First-principles data

InGaZnO4 in the amorphous state, O atom (neighbours Ga at 1.77 Å (which has 3 O), Ga at 1.88 Å (5 O), Zn at 2.00 Å (4 O); 3.02 Å from the defect) at an O vacancy (charge +1; the missing O was bonded to 2 Ga and 1 Zn; nearest metals Ga at 1.8 Å, Ga at 1.8 Å, Zn at 2.4 Å, Ga at 3.9 Å and In at 3.9 Å) | HSE06 on r2SCAN geometries (remark: a learned potential made the glass; this form is never the stable one in HSE06) | net s spin on the atom (in its PAW sphere) 0.003 electrons | net p spin on the atom (in its PAW sphere) 0.062 electrons